Simulation summary

When ScFe4Ru (F-43m) is calculated with r²SCAN, the unscreened Drude plasma frequency ħω_p is 2.79 eV, the energy of the lowest plasmon mode is 9.41 eV, the plasmonic FOM (−Re ε/Im ε) at 633 nm is 0.20, the αs (opaque sample) is 39 %, the VLT (10 nm film) is 19 % and the average interband dielectric loss factor ε″ over the 800–2500 nm band is 47. When Ca2PdCu3P4 (calcium palladium copper phosphide) (P-4m2) is calculated with r²SCAN, the occupation n_4d per Pd atom is 9.3, the centroid of the occupied Pd 4d PDOS (EF = 0) is -3.63 eV, the occupation n_3d per Cu atom is 9.7, the centroid of the occupied Cu 3d PDOS (EF = 0) is -3.72 eV, the occupation n_3p per P atom is 4.1 and the centroid of the occupied P 3p PDOS (EF = 0) is -3.96 eV.